DFT results

Task: estimate the r2SCAN+rVV10 result for SrAgSF in P4/nmm.
Answer: volumetric mass density 5.53 g/cm3, decomposition energy ΔEd (compound minus competing phases) -28 meV per atom and cohesive energy (E_coh) 4.57 eV per atom

Q: What does r2SCAN meta-GGA give for monoclinic Ba1 Cs1 Si1 Te3 in C2/m?
A: The volumetric mass density is 4.09 g/cm3, the decomposition energy ΔEd (compound minus competing phases) is 12 meV per atom and the cohesive energy (E_coh) is 3.52 eV per atom.

Task: estimate the r2SCAN+rVV10 result for orthorhombic Be3 Cd1 Te4 in Pmn2₁.
Answer: volumetric mass density 5.39 g/cm3, decomposition energy ΔEd (compound minus competing phases) 30 meV per atom and cohesive energy (E_coh) 3.32 eV per atom

Task: estimate the r2SCAN meta-GGA result for orthorhombic In2 Nb12 O33 Ti1 in Cmmm.
Answer: volumetric mass density 4.44 g/cm3 and cohesive energy (E_coh) 6.53 eV per atom

Experimentally, O5 V3 (low-temperature phase, P2/c) has a density of 4.72 g/cm³ (298 K, calculated from X-ray cell).
Q: What does r2SCAN+U give for triclinic O5 V3 in P1̄?
A: The volumetric mass density is 4.69 g/cm3 and the decomposition energy ΔEd (compound minus competing phases) is -10 meV per atom.

Q: What does r2SCAN+rVV10 give for tetragonal Cr4 K1 P4 Sr2 in P4/nmm?
A: The volumetric mass density is 3.67 g/cm3, the decomposition energy ΔEd (compound minus competing phases) is 40 meV per atom, the cohesive energy (E_coh) is 3.80 eV per atom and the DOS(EF) is 0.57 per eV per atom.

Q: What does r2SCAN meta-GGA give for monoclinic Ga4 Hf12 N9 Y6 in C2/m?
A: The volumetric mass density is 10.13 g/cm3, the decomposition energy ΔEd (compound minus competing phases) is 29 meV per atom, the cohesive energy (E_coh) is 6.36 eV per atom and the DOS(EF) is 0.35 per eV per atom.

Experiment gives Hf3N4 (cubic (c-Hf3N4), I-43d) a density of 13.06 g/cm³.
Task: estimate the r2SCAN meta-GGA result for Hf3N4 in C2/m.
Answer: volumetric mass density 10.70 g/cm3, decomposition energy ΔEd (compound minus competing phases) -83 meV per atom and cohesive energy (E_coh) 7.38 eV per atom

Q: What does r2SCAN meta-GGA give for trigonal Ge1 Nd1 O6 Sb1 in P312?
A: The volumetric mass density is 6.21 g/cm3 and the decomposition energy ΔEd (compound minus competing phases) is -24 meV per atom.

Task: estimate the r2SCAN meta-GGA result for rhombohedral C2 Ta1 V2 in R3̄m.
Answer: volumetric mass density 9.21 g/cm3, decomposition energy ΔEd (compound minus competing phases) 65 meV per atom, cohesive energy (E_coh) 7.08 eV per atom and DOS(EF) 0.49 per eV per atom

Experiment gives MgO (Fm-3m) a cohesive energy of 238.9 kcal/mol (enthalpy of atomisation at 298 K). Experiment gives MgO (periclase, Fm-3m) a density of 3.6 g/cm³ (specific gravity).
Q: What does r2SCAN meta-GGA give for MgO in P3m1?
A: The volumetric mass density is 3.50 g/cm3 and the cohesive energy (E_coh) is 5.18 eV per atom.

Q: What does r2SCAN meta-GGA give for hexagonal Au1 N4 Pd1 Re2 in P6̄m2?
A: The volumetric mass density is 13.29 g/cm3, the cohesive energy (E_coh) is 5.32 eV per atom and the DOS(EF) is 0.11 per eV per atom.

Task: estimate the rev-vdW-DF2 result for triclinic Al1 Ga3 O16 Sm4 Sr4 in P1.
Answer: volumetric mass density 6.21 g/cm3 and decomposition energy ΔEd (compound minus competing phases) 10 meV per atom

Q: What does r2SCAN meta-GGA give for orthorhombic Al2 C35 O1 Si34 in Pmm2?
A: The volumetric mass density is 3.21 g/cm3, the decomposition energy ΔEd (compound minus competing phases) is 27 meV per atom and the cohesive energy (E_coh) is 6.38 eV per atom.

Task: estimate the r2SCAN+rVV10 result for rhombohedral In4 S6 Se2 Ti1 in R3m.
Answer: volumetric mass density 4.64 g/cm3, decomposition energy ΔEd (compound minus competing phases) 44 meV per atom and cohesive energy (E_coh) 3.90 eV per atom

Task: estimate the r2SCAN+rVV10 result for Lu4BiSb3 in Pm-3m.
Answer: volumetric mass density 9.42 g/cm3, decomposition energy ΔEd (compound minus competing phases) 4 meV per atom, cohesive energy (E_coh) 4.80 eV per atom and DOS(EF) 0.11 per eV per atom

Task: estimate the r2SCAN meta-GGA result for hexagonal As1 Ni1 Sc1 in P6̄2m.
Answer: volumetric mass density 6.52 g/cm3, decomposition energy ΔEd (compound minus competing phases) 39 meV per atom, cohesive energy (E_coh) 4.89 eV per atom and DOS(EF) 0.27 per eV per atom

Q: What does r2SCAN+rVV10 give for orthorhombic Cs1 Cu1 Sc2 Se4 in Cmcm?
A: The volumetric mass density is 5.12 g/cm3, the decomposition energy ΔEd (compound minus competing phases) is 64 meV per atom and the cohesive energy (E_coh) is 4.57 eV per atom.

Task: estimate the r2SCAN meta-GGA result for cubic Dy5 In2 Ir2 Tm3 in F4̄3m.
Answer: volumetric mass density 10.37 g/cm3 and DOS(EF) 0.52 per eV per atom

Task: estimate the rev-vdW-DF2 result for monoclinic Ba1 H2 S4 in P2₁.
Answer: volumetric mass density 3.07 g/cm3 and decomposition energy ΔEd (compound minus competing phases) 49 meV per atom

Experiment gives Al2S3 (P61) a cohesive energy of 4.59 eV per atom (heats of formation). Experiment gives Al2S3 (wurtzite, P63mc) a density of 2.55 g/cm³.
Task: estimate the r2SCAN meta-GGA result for Al2S3 in C2/m.
Answer: volumetric mass density 2.65 g/cm3, decomposition energy ΔEd (compound minus competing phases) 28 meV per atom and cohesive energy (E_coh) 4.42 eV per atom

Task: estimate the r2SCAN+rVV10 result for CsNaSe2 in P63/mmc.
Answer: volumetric mass density 3.71 g/cm3, decomposition energy ΔEd (compound minus competing phases) 79 meV per atom and cohesive energy (E_coh) 2.85 eV per atom

Q: What does HSE06 hybrid DFT give for hexagonal Mn1 Nb1 Si1 in P6̄2m?
A: The volumetric mass density is 6.49 g/cm3 and the decomposition energy ΔEd (compound minus competing phases) is -22 meV per atom.

Q: What does r2SCAN meta-GGA give for Cu4CdFeIn2Te8 in P-4?
A: The volumetric mass density is 5.96 g/cm3, the decomposition energy ΔEd (compound minus competing phases) is 37 meV per atom, the cohesive energy (E_coh) is 3.03 eV per atom and the DOS(EF) is 0.25 per eV per atom.

Q: What does r2SCAN meta-GGA give for cubic Mn1 N1 in F4̄3m?
A: The volumetric mass density is 5.22 g/cm3, the decomposition energy ΔEd (compound minus competing phases) is 149 meV per atom, the cohesive energy (E_coh) is 4.45 eV per atom and the DOS(EF) is 0.69 per eV per atom.

Task: estimate the r2SCAN meta-GGA result for tetragonal Au6 Mo7 Nb4 Si20 in I4/mmm.
Answer: volumetric mass density 8.66 g/cm3, decomposition energy ΔEd (compound minus competing phases) 52 meV per atom, cohesive energy (E_coh) 5.21 eV per atom and DOS(EF) 0.28 per eV per atom

Measurements on Bi1 Fe1 O3 (R3c) find a density of 8.37 g/cm³.
Task: estimate the r2SCAN+U+rVV10 result for rhombohedral Bi1 Fe1 O3 in R3̄.
Answer: volumetric mass density 7.10 g/cm3 and decomposition energy ΔEd (compound minus competing phases) 96 meV per atom

Task: estimate the r2SCAN meta-GGA result for Ag2Mg2O3 in R-3m.
Answer: volumetric mass density 6.55 g/cm3, decomposition energy ΔEd (compound minus competing phases) 65 meV per atom, cohesive energy (E_coh) 4.22 eV per atom and DOS(EF) 0.31 per eV per atom

Q: What does r2SCAN+rVV10 give for tetragonal Be1 Ca1 S6 Si2 in P4/nbm?
A: The volumetric mass density is 2.34 g/cm3, the decomposition energy ΔEd (compound minus competing phases) is 29 meV per atom and the cohesive energy (E_coh) is 4.60 eV per atom.

Q: What does r2SCAN meta-GGA give for orthorhombic Cu2 Fe1 S3 in Imm2?
A: The volumetric mass density is 4.34 g/cm3, the decomposition energy ΔEd (compound minus competing phases) is 19 meV per atom, the cohesive energy (E_coh) is 3.99 eV per atom and the DOS(EF) is 0.66 per eV per atom.

Q: What does r2SCAN meta-GGA give for SrPdSi in P213?
A: The volumetric mass density is 5.31 g/cm3, the decomposition energy ΔEd (compound minus competing phases) is -59 meV per atom, the cohesive energy (E_coh) is 4.33 eV per atom and the DOS(EF) is 0.20 per eV per atom.

Q: What does r2SCAN meta-GGA give for tetragonal Bi1 Co2 Sn1 Ti1 V1 in I4̄ (ISPIN = 1)?
A: The volumetric mass density is 8.90 g/cm3 and the cohesive energy (E_coh) is 4.22 eV per atom.